First-principles data

With PBE, we obtain for Ag3Rh [P-6m2] (on the lattice of Ru3Rh) (remark: doubtful) a spin polarisation of the electronic states near the Fermi level of -24.68 % and a largest local spin magnetic moment μ_spin of 0.258 Bohr magnetons.